Computed values

- a free-standing (001) film of 4 cation layers cut from tetragonal (P42/nmc) ZrO2, indexed on a 3.6 × 3.6 × 5.2 Å cell, in-plane lattice relaxed, with areas as cut, bare: LDA on r²SCAN+rVV10 geometries (remark: not checked against measurements) E(parent bulk) − E(monoclinic P21/c bulk) 54.7 meV per cation
- free-standing HfO2 slab (parent phase: polar orthorhombic Pca21, orientation: (011), cation layers: 10), bare slab, polar direction along c: LDA on r²SCAN+rVV10 geometries (remark: not checked against measurements) E(parent bulk) − E(monoclinic P21/c bulk) 48.6 meV per cation
- a free-standing (111) film of 2 cation layers cut from non-polar orthorhombic (Pbcn) Hf0.5Zr0.5O2, indexed on a 4.9 × 5.7 × 5.2 Å cell, Hf and Zr in alternate planes, bare: r²SCAN+rVV10 (remark: not checked against measurements) E(parent bulk) − E(monoclinic P21/c bulk) 131.9 meV per cation